Calculated properties

r2SCAN+rVV10 run on Si₀.₅Ge₀.₅(100) (2×1) reconstruction with one F on each atom of the dimers, etch step (*Ge)2SiF2 + H(g) → (*Ge)SiHF2 + *Ge• (H• breaking the Si-Ge back bond, from the Si side; once the site has reacted with 1 F2), 1.22 nm² cell, Si site starting with 1.58 and 1.59 Å bonds to F and 2.37 and 2.37 Å bonds to Ge (remark: not checked against measurements; its electronic state is in doubt; one random arrangement of the alloy) finished: E(product) − E(separated reactants) = -1.47 eV, energy of reaction at the most stable site found, referenced to the separated reactants = -1.54 eV
optB88-vdW//rev-vdW-DF2 run on adsorbed SiCl on the (110) surface of tungsten, supercell area of 1.14 nm² (remark: at best metastable in rev-vdW-DF2; a forced packing, past saturation; lies above a mixture of thinner and denser layers in rev-vdW-DF2) finished: average formation energy per adsorbate at a coverage of 11.4 nm⁻², relative to gas-phase SiH₄, HCl and H₂ = -1.65 eV, average formation energy per adsorbate at a coverage of 13.2 nm⁻², relative to gas-phase SiH₄, HCl and H₂ = -0.94 eV
rev-vdW-DF2 run on hydroxylated α-Al2O3(0001), with 15.3 bridging OH per nm², ordered monolayer of the aminosilane C8H21NSi (O-H* + R-SiMe2(NMe2) → O-SiMe2R* + HNMe2, R = butyl), 2.56 molecules per nm², 2 per cell (remark: this kind of calculation missed its lab check; such changes were mostly too negative) finished: coating-induced work function change Δφ from the vacuum level shift under flat-band conditions = 0.32 eV
ωB97M-V//PBE0-D3(BJ) run on gas-phase reaction Zr(NMe2)3(NiPr2) → Zr(NMe2)3 + NiPr2 (remark: not checked against measurements) finished: bond dissociation enthalpy (BDE) at 298 K = 374.2 kJ mol⁻¹, reaction free energy at 298 K and 1 bar = 314 kJ mol⁻¹, reaction free energy at 500 K and 1 bar = 272 kJ mol⁻¹, reaction free energy at 700 K and 1 bar = 230 kJ mol⁻¹